Calculations on the reaction O(g) → O(surface) on Ge(100)-(2×1), with one Cl on each dimer atom, after adsorbing 12.5 O per nm² (1.28 nm² cell) with r2SCAN+rVV10 (remark: this method missed its lab check on metals; a rebuilt layer, which a real surface needn't reach) yield a mean reaction energy (from zero up to this coverage) of -5.40 eV. Calculations on the Hᵢ–W_Hf pair in monoclinic HfO₂ (P2₁/c) (M_tot = 2 μ_B at q = -1, M_tot = 1 μ_B at q = -2, metastable state at q = -1) with r2SCAN yield a mass-weighted displacement ΔQ between the charge states (-1/-2) of 5.77 amu^½ Å and a largest displacement of an atom between the charge states (-1/-2) of 0.53 Å.